Simulation summary

We ran PBEsol on HSE06 geometries on a complex of Mg at the Hf position and an O vacancy in monoclinic HfO2 (charge -1, spin 1/2, on the O site with 3 Hf at a mean 2.08 Å, about C1 symmetry, nucleus: Hf with 7 O at 2.05 to 2.25 Å, 3.38 Å from the atom with the most spin) (remark: hardly checked against measurements for such a metal; the orbital term is left out, and may be large; the isotropic part lacks core polarization) and found that its ¹⁷⁷Hf isotropic hyperfine parameter a_iso is 21.7 MHz and its axial hyperfine constant b of hafnium-177 with A∥ = a + 2b is 0.46 MHz.